Calculated properties

With rev-vdW-DF2, we obtain for a 2D sheet of FeCoSeTe (No. 25) (2-layer slab) (remark: doubtful) a density of states N(E) averaged over approximately E_F ± 0.2 eV of 0.543 states/eV per atom.
With DFT (LDA), we obtain for cadmium at the sodium position (CdNa) in Na₂Au (No. 140) (site fraction 1/16) a density of states N(E) averaged over approximately E_F ± 0.4 eV of 0.297 states/eV per atom.
With DFT-PBEsol, we obtain for the (11-20) facet of wurtzite AlN (No. 186) (7.8-Å-thick slab) (remark: doubtful: it includes the strain energy of another functional's geometry) a specific surface energy of 2.4 J m⁻².
Calculations on the (001) facet of AuAl (No. 62) (12.5-Å-thick slab) with MACE-MPA-0 (machine-learned potential) yield a specific surface energy of 1.0 J m⁻².